Compound, System, Theory, Density of states within about 0.4 eV of the Fermi energy [states/eV per atom]
lithium-intercalated graphite (C6Li), "Cu_Li, 1-in-6 doping, with -3% equibiaxial strain parallel to (0001)", GGA-PBEsol, 0.161